When Mg2Ga2S2Se3 [#164] is calculated with r²SCAN+rVV10, the hole effective mass m_h* harmonically averaged over directions is 0.562 m0.
We ran BEEF-vdW on the V-W compound V15W [#65] and found that its density of states N(E) averaged over approximately E_F ± 0.4 eV is 1.656 states/eV per atom.
We ran DFT (PBEsol) on titanium mercury bromide (Ti2HgBr4) [#12] and found that its bulk elastic modulus is 15 GPa.
We ran DFT-LDA on the (100) ordered Rb0.5Li0.5Cl surface [#63] (6.1 Å film) (remark: doubtful: it includes the strain energy of another functional's geometry) and found that its surface energy is 0.43 J/m^2.
We ran HSE06 hybrid DFT on P substituting for Si (next to 4 C) in GeSi5C5Sn [P2] (1 in 10) and found that its calculated max. energy gap near E_F is 0.350 eV and its calculated electronic gap between occupied and empty levels is 0.000 eV.
When Si replacing O (3-fold site) in orthorhombic CaZrO3 (1 in 24) is calculated with MACE-MPA-0 (machine-learned potential), the ΔE_sub is 10.03 eV.
We ran HISS on a neutral Zr vacancy defect in zirconium tungsten silicide (Zr2WSi2) [#127] (30-atom cell) and found that its density of states N(E) averaged over approximately E_F ± 0.4 eV is 0.316 states/eV per atom.
When the (010) Ge9C surface [#8] (3.9 Å film) is calculated with HSE03 (remark: doubtful: it includes the strain energy of another functional's geometry), the surface energy is 0.79 J/m^2.
When a (100) slab of strontium bismuth sulfide (Sr3BiS4) [#139] (9.0 Å film) is calculated with HSE06 hybrid DFT, the density of states N(E) averaged over approximately E_F ± 0.2 eV is 0.103 states/eV per atom.
We ran PET-MAD-S 1.6 (machine-learned potential) on a neutral Ge vacancy defect in barium indium gold germanide (BaInAuGe2) [#107] (25-atom cell, from the pure elements) and found that its E_f is 0.47 eV.
We ran N12 on the Sr-Pd-Au compound Sr4PdAu3 [#25] and found that its density of states N(E) averaged over approximately E_F ± 0.4 eV is 0.510 states/eV per atom.
We ran HISS+SOC on a (10-10) slab of lanthanum scandium nickel phosphide (LaScNiP2) [#186] (3.5 Å film) (remark: doubtful: this k-mesh is coarse for a metal) and found that its EA is 2.46 eV.
We ran HISS on Ir replacing Pt in Pt-Al compound Pt2Al [#225] (1 in 16) and found that its density of states N(E) averaged over approximately E_F ± 0.4 eV is 0.258 states/eV per atom.
We ran r2SCAN meta-GGA on neutral Ti on the Al site in Ti-Cu-Al compound Ti2CuAl3 [#194] (36-atom cell) and found that its density of states N(E) averaged over approximately E_F ± 0.4 eV is 0.565 states/eV per atom, its spin polarization near E_F is -26.34 %, its net spin magnetic moment per cell is 9.706 Bohr magnetons and its maximum local spin moment is 0.792 Bohr magnetons.
When a neutral O vacancy defect (next to 1 U) in a sheet of UB2O6 (27-atom cell) is calculated with LDA+U, the maximum local spin moment is 1.377 Bohr magnetons.
We ran HISS on As replacing Te in Ag2In2S3Te [#5] (12.5% As) (remark: doubtful) and found that its calculated max. energy gap near E_F is 1.112 eV and its calculated electronic gap between occupied and empty levels is 1.112 eV.
When a (11-20) slab of tungsten molybdenum aluminum nitride (WMo2AlN4) [#156] (4.4 Å film) is calculated with MACE-MPA-0 (machine-learned potential), the surface energy is 1.35 J/m^2.
When Mg2Cd3S4Se [#160] is calculated with TPSS, the calculated direct band gap is 1.360 eV.
We ran DFT (PBEsol) on the Au-Ga compound AuGa [#62] and found that its E_f is -0.26 eV per atom.
When hafnium molybdenum silicide (HfMoSi) [#189] is calculated with BLYP (remark: doubtful: it includes the strain energy of another functional's geometry), the E_f is -0.44 eV per atom.
When Fe replacing Ta in M'-type YTaO4 (1 in 4) is calculated with HSE06 hybrid DFT, the a-axis length is 5.066 Å, the b-axis lattice constant is 5.462 Å, the lattice constant c is 5.259 Å, the avg. dopant–NN distance (6 neighbors) is 1.883 Å and the relative variation of the volume per atom is -1.880 %.
When Ta replacing Ba in trigonal BaSi2 (11.1% Ta) is calculated with HSE06 hybrid DFT, the density of states N(E) averaged over approximately E_F ± 0.4 eV is 0.304 states/eV per atom.
We ran DFT (PBEsol) on silver gold vanadium telluride (Ag2AuVTe4) [#111] and found that its hole effective mass m_h* harmonically averaged over directions is 0.352 m0 and its median energy of optical excitations is 2.582 eV.
When Pt2AuSn4 [R-3m] is calculated with r2SCAN meta-GGA, the cell volume per atom is 22.1 Å³ per atom.